First-principles data

LuZn (Pm-3m) (at the lattice parameters of ScZn) was studied in rev-vdW-DF2, where its electronic density of states near the Fermi level (within about 0.2 eV) equals 0.935 states/eV per atom, its mean Fermi speed equals 3.448 10⁵ m/s, its arithmetic mean of the Voigt and Reuss shear moduli equals 48.10 GPa, its Young's modulus (Voigt–Reuss–Hill average) equals 126.0 GPa, its elastic stiffness coefficient c11 equals 144.5 GPa and its elastic stiffness coefficient c12 equals 92.89 GPa.
Within TM, L12 YPd3 (Pm-3m) is found to have an electronic density of states near the Fermi level (within about 0.2 eV) of 0.553 states/eV per atom and a mean Fermi speed of 4.159 10⁵ m/s.
beta-elemental tin was studied in r2SCAN meta-GGA, where its electronic density of states near the Fermi level (within about 0.2 eV) equals 0.442 states/eV per atom, its mean Fermi speed equals 13.26 10⁵ m/s, its Drude ħω_p (rms average over x, y and z) equals 9.007 eV, its Drude ħω_p (ab-plane component) equals 9.246 eV, its Drude plasma energy ħω_p along the c axis equals 8.509 eV and its (ρλ)_avg over directions equals 8.711 10⁻¹⁶ Ω m².
Ta3Ni (Pm-3n) was studied in HISS, where its electronic density of states near the Fermi level (within about 0.2 eV) equals 0.654 states/eV per atom.
Within GGA-PBEsol, HgInPTe (R3m) (-1.5% biaxial strain in the (10-10) plane) is found to have an electronic density of states near the Fermi level (within about 0.2 eV) of 0.033 states/eV per atom, an elastic strain energy of 3.790 meV/atom and a mean in-plane stress σ∥ (positive = tensile) of -1.370 GPa.
strontium digermanide (I4_1/amd) was studied in r2SCAN meta-GGA, where its electronic density of states near the Fermi level (within about 0.2 eV) equals 0.351 states/eV per atom, its Drude ħω_p (rms average over x, y and z) equals 3.568 eV, its Drude ħω_p (ab-plane component) equals 3.916 eV, its Drude plasma energy ħω_p along the c axis equals 2.744 eV, its (ρλ)_avg over directions equals 23.69 10⁻¹⁶ Ω m² and its product of resistivity and electron mean free path in the ab plane equals 20.14 10⁻¹⁶ Ω m².
Within HISS, TiCo3Ga4 (P4/mmm) (on the lattice of MnCo3Ga4) is found to have an electronic density of states near the Fermi level (within about 0.2 eV) of 0.299 states/eV per atom.
Mg3AgAl3Ge2 (P-62m) was studied in r2SCAN meta-GGA, where its electronic density of states near the Fermi level (within about 0.2 eV) equals 0.278 states/eV per atom.
Within r2SCAN+SOC, Mg6Pd2Ga (P-3m1) is found to have an electronic density of states near the Fermi level (within about 0.2 eV) of 0.271 states/eV per atom.
Within HSE06 hybrid DFT, Sn7C (Pm) is found to have an electronic density of states near the Fermi level (within about 0.2 eV) of 0.135 states/eV per atom.
orthorhombic tungsten diphosphide ((001) in-plane biaxial strain of +2%) was studied in r2SCAN+SOC, where its electronic density of states near the Fermi level (within about 0.2 eV) equals 0.192 states/eV per atom, its elastic strain energy equals 14.86 meV/atom and its mean in-plane stress σ∥ (positive = tensile) equals 7.771 GPa.
Within r2SCAN meta-GGA, γ-titanium monoaluminide is found to have an electronic density of states near the Fermi level (within about 0.2 eV) of 0.806 states/eV per atom and a mean Fermi speed of 4.043 10⁵ m/s.